Calculated properties

r²SCAN+U predicts that Li₂AgPuCl₆ (R3, no. 146) has a mean Bader basin volume V_Bader of Li of 3.8 Å^3, a mean Bader basin volume V_Bader of Ag of 20.6 Å^3, a mean Bader basin volume V_Bader of Pu of 20.8 Å^3 and a mean Bader basin volume V_Bader of Cl of 30.6 Å^3. r²SCAN+rVV10 predicts that Mg(NH₃)₂Br₂ (Pnma, no. 62) has a mean Bader basin volume V_Bader of Mg of 5.6 Å^3, a mean Bader basin volume V_Bader of N of 16.5 Å^3, a mean Bader basin volume V_Bader of H of 3.8 Å^3 and a mean Bader basin volume V_Bader of Br of 37.9 Å^3. r²SCAN+U predicts that MnSO₄ (Cmcm, no. 63) has a mean Bader basin volume V_Bader of Mn of 10.2 Å^3, a mean Bader basin volume V_Bader of S of 3.5 Å^3 and a mean Bader basin volume V_Bader of O of 14.7 Å^3. r²SCAN+rVV10 gives Rb₃Sc₃HfS₈ (R3̄m, no. 166) a mean Bader basin volume V_Bader of Rb of 26.6 Å^3, a mean Bader basin volume V_Bader of Sc of 10.1 Å^3, a mean Bader basin volume V_Bader of Hf of 12.3 Å^3 and a mean Bader basin volume V_Bader of S of 30.5 Å^3.